First-principles data

Formula, Symmetry, System, Theory, Remark, Result
tetragonal ordered Ba0.8Sr0.2SnO3, P4/mmm, -, DFT (PBEsol), doubtful: it includes the strain energy of another functional's geometry, formation energy per atom -2.33 eV/atom
tetragonal In5AlN6, P-4m2, -, DFT (r2SCAN), doubtful, formation energy per atom -0.33 eV/atom
monoclinic Si6Ge5C, Cm, shear strain of +1.8% between the [001] and [010] directions, DFT (LDA), doubtful: the gap is so narrow that the bands may be crossed or inverted, theoretical minimum direct band gap 0.302 eV
monoclinic ordered Zr1.5Ti0.5O3Se, Pm, 3 GPa, MACE-MPA-0+D3(BJ) (machine-learned potential), -, volume per atom 14.6 Å^3/atom